DFT results

- V2ZnCu (space group P4mm), on the lattice of V2AuCu: rev-vdW-DF2 DOS within ~0.2 eV of E_F 1.036 states/eV per atom, average v_F 3.175 10⁵ m/s
- PtCuGa₂ (space group I-4m2, No. 119): SCAN+rVV10 DOS within ~0.2 eV of E_F 0.181 states/eV per atom, average v_F 9.764 10⁵ m/s
- Ti₃MoRu₂ (space group Cmmm, No. 65): revTPSS DOS within ~0.2 eV of E_F 0.771 states/eV per atom
- Sr2Fe2OSe2F2 (space group I4/mmm), at 12 GPa: PBEsol+SOC DOS within ~0.2 eV of E_F 0.611 states/eV per atom, largest on-site spin moment 2.943 Bohr magnetons, magnitude of the largest atomic orbital magnetic moment 0.029 Bohr magnetons
- Co₂ZrGe₂ (space group I4/mmm, No. 139), +0.8% biaxial strain parallel to (110): DFT (LDA) DOS within ~0.2 eV of E_F 0.601 states/eV per atom, strain energy 2.022 meV per atom, average of the two in-plane principal stresses (tension taken as positive) 2.915 GPa
- VTi₂SiC₄ (space group P3m1, No. 156), with the lattice vectors of WTi₂SiC₄: TM (remark: doubtful: the cell isn't fully relaxed) DOS within ~0.2 eV of E_F 0.413 states/eV per atom
- TaNb₂Mn₃ (space group P4/mmm, No. 123): HSEsol DOS within ~0.2 eV of E_F 0.185 states/eV per atom
- Ba₂In₃Sn (space group Cm, No. 8): DFT-PBEsol (remark: doubtful: this method may have relaxed the cell to another structure than the given one) DOS within ~0.2 eV of E_F 0.507 states/eV per atom, Drude plasma energy ħω_p averaged over directions 2.529 eV, direction-averaged ρλ 32.63 10⁻¹⁶ Ω m²
- Sc₂Sn (space group P6₃/mmc, No. 194): r²SCAN-L DOS within ~0.2 eV of E_F 1.506 states/eV per atom
- CaPdN (space group P42/mmc), on the lattice of CaNiN: DFT-r2SCAN DOS within ~0.2 eV of E_F 0.277 states/eV per atom, Drude plasma energy ħω_p averaged over directions 5.077 eV, ω_p (basal plane) 6.175 eV, direction-averaged ρλ 14.17 10⁻¹⁶ Ω m², product of resistivity and electron mean free path in the ab plane 9.596 10⁻¹⁶ Ω m²
- BaPt₂B₂C (space group I4/mmm, No. 139): MS-PBEl DOS within ~0.2 eV of E_F 0.147 states/eV per atom
- ReRh₂ (space group Cmcm, No. 63), at 7.5 GPa: DFT-r2SCAN DOS within ~0.2 eV of E_F 0.586 states/eV per atom
- NbSi2 (space group Cmcm): MS-PBEl DOS within ~0.2 eV of E_F 0.397 states/eV per atom
- TaNb₆In (space group Pm-3, No. 200): WC DOS within ~0.2 eV of E_F 0.953 states/eV per atom
- Hf₃Si₂ (space group P4/mbm, No. 127), +1% biaxial strain parallel to (001): DFT-r2SCAN DOS within ~0.2 eV of E_F 0.649 states/eV per atom, strain energy 3.048 meV per atom, average of the two in-plane principal stresses (tension taken as positive) 2.473 GPa
- Mo₃AlGa₂Sb₃ (space group Fmm2, No. 42), -1.6% biaxial strain parallel to (100): WC DOS within ~0.2 eV of E_F 0.137 states/eV per atom